First-principles data

At the HSE level, pyrite-type GeN2 [Pa-3] shows an absorption edge at α = 10 μm⁻¹ of 4.938 eV, a reflectivity R(λ = 589 nm) of 17.48 %, a n(589 nm) of 2.437, an extinction coefficient at 589 nm of 0.000, a n(193 nm) of 3.179 and an extinction coefficient at 193 nm of 0.440.
According to GGA-PBEsol, Sr2Sc2O5 [P4/mmm] has an absorption edge at α = 10 μm⁻¹ of 4.261 eV, a reflectivity R(λ = 589 nm) of 14.16 %, a n(589 nm) of 2.207, an extinction coefficient at 589 nm of 0.000, a n(193 nm) of 2.350 and an extinction coefficient at 193 nm of 1.446.
According to M06-HF, orthorhombic BaCu2Se2 has an absorption edge at α = 10 μm⁻¹ of 7.297 eV, a reflectivity R(λ = 589 nm) of 13.39 %, a n(589 nm) of 2.155, an extinction coefficient at 589 nm of 0.000, a n(193 nm) of 2.585 and an extinction coefficient at 193 nm of 0.000.
At the r²SCAN level, InAl3As3P [Amm2] shows an absorption edge at α = 10 μm⁻¹ of 2.856 eV, a reflectivity R(λ = 589 nm) of 29.87 %, a n(589 nm) of 3.409, an extinction coefficient at 589 nm of 0.055, a n(193 nm) of 1.452 and an extinction coefficient at 193 nm of 2.654.
At the LDA level, PbMg2Cl6 [P-31m] shows an absorption edge at α = 10 μm⁻¹ of 4.167 eV, a reflectivity R(λ = 589 nm) of 12.92 %, a n(589 nm) of 2.122, an extinction coefficient at 589 nm of 0.000, a n(193 nm) of 1.327 and an extinction coefficient at 193 nm of 0.903.
According to M06-SX, N [C222_1] has an absorption edge at α = 10 μm⁻¹ of 11.07 eV, a reflectivity R(λ = 589 nm) of 2.213 %, a n(589 nm) of 1.349, an extinction coefficient at 589 nm of 0.000, a n(193 nm) of 1.411 and an extinction coefficient at 193 nm of 0.000. In experiments on N2 (solid), the refractive index is 1.22 (at 488 nm, 60 K).
At the revTPSS level, BN [F-43m] (+3.6% shear strain between [110] and [001]) shows an absorption edge at α = 10 μm⁻¹ of 8.880 eV, a reflectivity R(λ = 589 nm) of 13.69 %, a n(589 nm) of 2.175, an extinction coefficient at 589 nm of 0.000, a n(193 nm) of 2.454 and an extinction coefficient at 193 nm of 0.000. When unstrained BN (zincblende, F-43m) is measured, the refractive index is 2.117 (visible range).
According to HSE06+D3(BJ), NaHSe [Ama2] has an absorption edge at α = 10 μm⁻¹ of 4.322 eV, a reflectivity R(λ = 589 nm) of 9.228 %, a n(589 nm) of 1.873, an extinction coefficient at 589 nm of 0.000, a n(193 nm) of 2.330 and an extinction coefficient at 193 nm of 1.119.
According to HSE, La2S2Te [I4/mmm] has an absorption edge at α = 10 μm⁻¹ of 2.692 eV, a reflectivity R(λ = 589 nm) of 27.19 %, a n(589 nm) of 3.176, an extinction coefficient at 589 nm of 0.095, a n(193 nm) of 1.798 and an extinction coefficient at 193 nm of 1.743.
According to GGA-PBEsol, Be8CoIrAl2 [P-4m2] (at 3 GPa) has an absorption edge at α = 10 μm⁻¹ of 1.067 eV, a reflectivity R(λ = 589 nm) of 49.36 %, a n(589 nm) of 4.685, an extinction coefficient at 589 nm of 2.165, a n(193 nm) of 2.033 and an extinction coefficient at 193 nm of 2.655.
According to LAK, Zn8S5Se2Te [P3m1] (+1.5% biaxial strain in the (0001) plane) has an absorption edge at α = 10 μm⁻¹ of 3.779 eV, a reflectivity R(λ = 589 nm) of 18.74 %, a n(589 nm) of 2.526, an extinction coefficient at 589 nm of 0.008, a n(193 nm) of 2.574 and an extinction coefficient at 193 nm of 2.151.
At the GGA-PBEsol level, Ba2BiSbO6 [Cm] shows an absorption edge at α = 10 μm⁻¹ of 1.641 eV, a reflectivity R(λ = 589 nm) of 20.48 %, a n(589 nm) of 2.473, a n(193 nm) of 2.157 and an extinction coefficient at 193 nm of 1.088.
At the GGA-PBEsol level, Ca2SnZnO4 [P2/m] (at 16 GPa) shows an absorption edge at α = 10 μm⁻¹ of 1.714 eV, a reflectivity R(λ = 589 nm) of 24.07 %, a n(589 nm) of 2.548, an extinction coefficient at 589 nm of 0.913, a n(193 nm) of 2.109 and an extinction coefficient at 193 nm of 1.381.
According to GGA-PBEsol, Al4GeO4 [Cmc2_1] has an absorption edge at α = 10 μm⁻¹ of 3.560 eV, a reflectivity R(λ = 589 nm) of 15.69 %, a n(589 nm) of 2.312, an extinction coefficient at 589 nm of 0.000, a n(193 nm) of 1.408 and an extinction coefficient at 193 nm of 1.171.
According to HSE, M-fergusonite LuNbO4 has an absorption edge at α = 10 μm⁻¹ of 5.697 eV, a reflectivity R(λ = 589 nm) of 13.62 %, a n(589 nm) of 2.170, an extinction coefficient at 589 nm of 0.000, a n(193 nm) of 2.965 and an extinction coefficient at 193 nm of 0.920.
At the r²SCAN level, thortveitite-type Mg2As2O7 [C2/m] (+2% uniaxial strain along [010], other dimensions held) shows an absorption edge at α = 10 μm⁻¹ of 5.368 eV, a reflectivity R(λ = 589 nm) of 7.746 %, a n(589 nm) of 1.771, an extinction coefficient at 589 nm of 0.000, a n(193 nm) of 1.996 and an extinction coefficient at 193 nm of 0.417.
At the mBJ level, SrCaAs4O8 [Cm] shows an absorption edge at α = 10 μm⁻¹ of 4.810 eV, a reflectivity R(λ = 589 nm) of 9.312 %, a n(589 nm) of 1.878, an extinction coefficient at 589 nm of 0.000, a n(193 nm) of 2.235 and an extinction coefficient at 193 nm of 0.407.
At the HLE17 level, double perovskite Sr2AlTaO6 shows an absorption edge at α = 10 μm⁻¹ of 4.543 eV, a reflectivity R(λ = 589 nm) of 12.53 %, a n(589 nm) of 2.096, an extinction coefficient at 589 nm of 0.000, a n(193 nm) of 1.432 and an extinction coefficient at 193 nm of 0.659.
At the evGW@r2SCAN level, BeCu2GeS4 [I-4] (-1.5% biaxial strain in the (001) plane) shows an absorption edge at α = 10 μm⁻¹ of 3.004 eV, a reflectivity R(λ = 589 nm) of 22.85 %, a n(589 nm) of 2.831, an extinction coefficient at 589 nm of 0.000, a n(193 nm) of 2.974 and an extinction coefficient at 193 nm of 1.322.
According to r2SCANh, Li4SnSiS6 [P1] (+4.5% uniaxial strain along [100], other dimensions held) has an absorption edge at α = 10 μm⁻¹ of 3.675 eV, a reflectivity R(λ = 589 nm) of 13.79 %, a n(589 nm) of 2.181, an extinction coefficient at 589 nm of 0.000, a n(193 nm) of 2.524 and an extinction coefficient at 193 nm of 1.190.
According to r²SCAN, CdSnO3 [R-3c] (-2% biaxial strain in the (0001) plane) has an absorption edge at α = 10 μm⁻¹ of 3.583 eV, a reflectivity R(λ = 589 nm) of 13.62 %, a n(589 nm) of 2.170, an extinction coefficient at 589 nm of 0.007, a n(193 nm) of 2.351 and an extinction coefficient at 193 nm of 0.589.
At the HSE level, CdI3 [C2] shows an absorption edge at α = 10 μm⁻¹ of 3.103 eV, a reflectivity R(λ = 589 nm) of 15.85 %, a n(589 nm) of 2.323, an extinction coefficient at 589 nm of 0.000, a n(193 nm) of 1.916 and an extinction coefficient at 193 nm of 0.604.
At the HSE level, ZnLuAlSe4 [I-4] shows an absorption edge at α = 10 μm⁻¹ of 4.162 eV, a reflectivity R(λ = 589 nm) of 19.03 %, a n(589 nm) of 2.547, an extinction coefficient at 589 nm of 0.000, a n(193 nm) of 2.462 and an extinction coefficient at 193 nm of 2.044.
According to GGA-PBEsol, ordered Cd0.75Hg0.25S [R3m] (+3% biaxial strain in the (11-20) plane, other dimensions held) has an absorption edge at α = 10 μm⁻¹ of 2.092 eV, a reflectivity R(λ = 589 nm) of 23.86 %, a n(589 nm) of 2.818, an extinction coefficient at 589 nm of 0.475, a n(193 nm) of 1.962 and an extinction coefficient at 193 nm of 1.432.
According to DD-r2SCANH, NaSO4 [P-1] has an absorption edge at α = 10 μm⁻¹ of 11.30 eV, a reflectivity R(λ = 589 nm) of 3.242 %, a n(589 nm) of 1.439, an extinction coefficient at 589 nm of 0.000, a n(193 nm) of 1.491 and an extinction coefficient at 193 nm of 0.000.
At the v2-sregTM level, CdZrSi2O7 [C2] shows an absorption edge at α = 10 μm⁻¹ of 5.011 eV, a reflectivity R(λ = 589 nm) of 9.819 %, a n(589 nm) of 1.913, an extinction coefficient at 589 nm of 0.000, a n(193 nm) of 1.891 and an extinction coefficient at 193 nm of 0.666.
According to HSE, CoPS [Pca21] has an absorption edge at α = 10 μm⁻¹ of 2.784 eV, a reflectivity R(λ = 589 nm) of 34.79 %, a n(589 nm) of 3.876, a n(193 nm) of 2.375 and an extinction coefficient at 193 nm of 2.366.
At the r2SCAN+rVV10 level, ordered Ga0.5Al0.5Se [P-6m2] (-3% biaxial strain in the (0001) plane) shows an absorption edge at α = 10 μm⁻¹ of 3.087 eV, a reflectivity R(λ = 589 nm) of 24.03 %, a n(589 nm) of 2.923, an extinction coefficient at 589 nm of 0.000, a n(193 nm) of 2.051 and an extinction coefficient at 193 nm of 2.209.
According to HLE17, Sb2STe2 [P2/m] (+2% uniaxial strain along [010]) has an absorption edge at α = 10 μm⁻¹ of 1.102 eV, a reflectivity R(λ = 589 nm) of 62.10 %, a n(589 nm) of 5.234, an extinction coefficient at 589 nm of 4.047, a n(193 nm) of 1.125 and an extinction coefficient at 193 nm of 1.344.
According to DD-RSH-CAM, Si2PN3 [P2_1] has an absorption edge at α = 10 μm⁻¹ of 3.950 eV, a reflectivity R(λ = 589 nm) of 19.90 %, a n(589 nm) of 2.611, an extinction coefficient at 589 nm of 0.000, a n(193 nm) of 3.003 and an extinction coefficient at 193 nm of 1.274.
At the TASK level, MgCdPb2O4 [Pmm2] shows an absorption edge at α = 10 μm⁻¹ of 3.288 eV, a reflectivity R(λ = 589 nm) of 14.01 %, a n(589 nm) of 2.196, an extinction coefficient at 589 nm of 0.000, a n(193 nm) of 2.149 and an extinction coefficient at 193 nm of 0.965.
According to GGA-PBEsol, PbZrO3 [Amm2] has an absorption edge at α = 10 μm⁻¹ of 3.744 eV, a reflectivity R(λ = 589 nm) of 20.49 %, a n(589 nm) of 2.654, an extinction coefficient at 589 nm of 0.000, a n(193 nm) of 2.340 and an extinction coefficient at 193 nm of 2.083. When PbZrO3 (Pbam) is measured, the refractive index is 2.18 (at 589 nm, middle principal value).